Computed values

1. HCO* → CH* + O* on Rh(111) already carrying 4.0 × 10¹⁴ CHC/cm², 1.01 nm² of surface per periodic cell: rev-vdW-DF2 (remark: this method missed its lab check on clean surfaces' barriers; the surface itself rearranges; the layer rearranges into a lower form than its reference; counts from the reactant's rearranged layer) barrier height from the adsorbed reactant to the transition state 1.64 eV
2. BO(a) → B(a) + O(a) dissociation step on the Ru(0001) facet: RPBE//rev-vdW-DF2 barrier height from the adsorbed reactant to the transition state 2.03 eV
3. HN(CH3)2* → N(CH3)2* + H* on the Si-terminated TaSi2(10-12) surface: RPBE//rev-vdW-DF2 barrier height from the adsorbed reactant to the transition state 1.17 eV, transition-state energy referenced to the vapour-phase reactant 0.68 eV
4. dissociation of adsorbed SiBrN(CH3)2 into SiN(CH3)2* and Br* on Si-terminated t-WSi2(112) (tetragonal): rev-vdW-DF2 (remark: this method missed its lab check) barrier height from the adsorbed reactant to the transition state 0.26 eV
5. SiCl3I* → SiCl2I* + Cl* on Co/Si-terminated CoSi(100): rev-vdW-DF2 (remark: this method missed its lab check; DFT didn't follow the whole path) barrier height from the adsorbed reactant to the transition state 0.19 eV, transition-state energy referenced to the vapour-phase reactant -0.83 eV
6. decomposition of adsorbed CCCHCO to adsorbed CHCO and adsorbed C2 on the W(110) surface: RPBE//rev-vdW-DF2 barrier height from the adsorbed reactant to the transition state 0.79 eV
7. reaction of adsorbed Hf(NH2)I2 to give adsorbed Hf(HI)(NH)I on a slab of HfN(100) terminated by Hf/N: RPBE//rev-vdW-DF2 (remark: the program warned about an electronic state) barrier height from the adsorbed reactant to the transition state 2.03 eV
8. surface reaction cyclo[CCCH2CCHCHCHCH](ads) → CH2CCHCHCHCHCC(ads) on PtSi(011) with Si termination (b < a < c setting): optB88-vdW//rev-vdW-DF2 (remark: the same calculation in rev-vdW-DF2 missed its lab check) barrier height from the adsorbed reactant to the transition state 0.45 eV
9. CH3NCH2CHN(CH2)CH3* → CH3NCH2CH* + CH3NCH2* on Ni/Si-terminated NiSi(111): r2SCAN+rVV10//rev-vdW-DF2 (remark: the same calculation in rev-vdW-DF2 missed its lab check) barrier height from the adsorbed reactant to the transition state 1.07 eV
10. reaction MoO2(CH3C(O)CHC(CH2)O)(acac)* → MoO2(acac)* + CH3C(O)CHC(CH2)O* on Mo(111), acac: acetylacetonate: optB88-vdW//rev-vdW-DF2 (remark: the same calculation in rev-vdW-DF2 missed its lab check) barrier height from the adsorbed reactant to the transition state 0.57 eV
11. reaction Ir(cyclo[CCH2CH2CHCHCH2CH2CH])(MeCp)* → Ir(MeCp)* + cyclo[CCH2CH2CHCHCH2CH2CH]* on Ir(111): rev-vdW-DF2 (remark: this method missed its lab check; only an estimate, as no saddle converged) barrier height from the adsorbed reactant to the transition state 1.78 eV
12. reaction Ti(N(CH3)2)2(HCl)(NH)Cl* → Ti(N(CH3)2)2(NH)Cl* + HCl* on N/Ti-terminated TiN(100): optB88-vdW//rev-vdW-DF2 (remark: the same calculation in rev-vdW-DF2 missed its lab check; freeing the products takes more than this barrier; only an estimate, as no saddle converged; a reactant or product has no intact minimum) barrier height from the adsorbed reactant to the transition state 0.21 eV
13. SiH3SiH2* → SiH3* + SiH2* on Si-terminated NbSi2(10-12): optB88-vdW//rev-vdW-DF2 (remark: the same calculation in rev-vdW-DF2 missed its lab check; the surface itself rearranges; the barrier may be far too high, as the path may not begin at the reactant's lowest pose) barrier height from the adsorbed reactant to the transition state 0.59 eV
14. the reaction CH2CC* → CH2* + C2* on Si-terminated hexagonal MoSi2(10-11): optB88-vdW//rev-vdW-DF2 (remark: the same calculation in rev-vdW-DF2 missed its lab check; the surface itself rearranges; the barrier may be too low, as DFT didn't follow the whole path) barrier height from the adsorbed reactant to the transition state 0.97 eV
15. bond cleavage in O2* to give 2 O* at the IrSi(011) surface terminated by Si atoms (Miller indices for b < a < c): RPBE//rev-vdW-DF2 (remark: it probably has a faster way to split) barrier height from the adsorbed reactant to the transition state 0.01 eV, transition-state energy referenced to the vapour-phase reactant -1.65 eV
16. TaN(10-11) surface reaction Ta(NH2)Cl4* → Ta(NH2)Cl3* + Cl* (ε phase, N-terminated slab): rev-vdW-DF2 (remark: this method missed its lab check; a bond is so stretched that an adsorbate may be little more than its pieces) barrier height from the adsorbed reactant to the transition state 0.07 eV